Calculated properties

Hf2PdCu3 (P4mm) was studied in WC, where its density of states within about 0.2 eV of the Fermi energy equals 0.445 states/eV per atom.
Within LDA+SOC, MgY2Ag (P4mm) is found to have a density of states within about 0.2 eV of the Fermi energy of 1.264 states/eV per atom.
Mo3Ru (P4/mmm) was studied in HSE12s+SOC, where its density of states within about 0.2 eV of the Fermi energy equals 0.964 states/eV per atom and its average v_F equals 3.956 10⁵ m/s.
Within HISS, RhAgCu4 (P4/mmm) is found to have a density of states within about 0.2 eV of the Fermi energy of 0.395 states/eV per atom.